Simulation summary

* Zn2SiO4 (I-42d), Au substituting for Zn, 1 in 8: PBE energy of substitution 4.53 eV
* RuPdSi4 (R-3m), In substituting for Si (10-fold site), 1 in 16: PET-MAD-S 1.6 (machine-learned potential) energy of substitution 0.84 eV
* Hf<sub>2</sub>Si<sub>2</sub>SeS (P4mm), point defect Te<sub>S</sub>, 1 out of 4: PBE energy of substitution 1.51 eV
* NiAl (R-3m), Hg substituting for Al, 1 in 16: PET-OMAD-S (machine-learned potential) energy of substitution 1.38 eV
* YLuTa<sub>2</sub>O<sub>8</sub> (P2), point defect Ti<sub>Ta</sub> (site 2 of 2), 1 out of 4: WC energy of substitution 2.10 eV
* C (carbon) (I4<sub>1</sub>/amd), point defect P<sub>C</sub>, (001)-oriented, in-plane biaxial strain of -1%, 1 of 32 sites doped: PBEsol energy of substitution 6.51 eV
* CSi9 (I-4m2), P substituting for Si (site 1 of 5), 1 in 45: PET-OMAD-S (machine-learned potential) energy of substitution 0.06 eV
* InI (Cmcm), S substituting for I, 1 in 12: rev-vdW-DF2 energy of substitution 1.18 eV
* YCoGa<sub>5</sub> (P4/mmm), point defect Mn<sub>Co</sub>, 1 out of 4: PBE energy of substitution 0.68 eV
* monoclinic hafnia (P2<sub>1</sub>/c), point defect Sc<sub>Hf</sub>, 1 out of 8: SevenNet-0 (machine-learned potential) energy of substitution 2.49 eV
* hexagonal InGaO<sub>3</sub>, point defect Si<sub>In</sub>, 1 out of 6: MACE-MPA-0 (machine-learned potential) energy of substitution -1.49 eV
* GaAlNAs (R3m), In substituting for Al, 1 in 7: PET-MAD-S 1.6 (machine-learned potential) energy of substitution 0.75 eV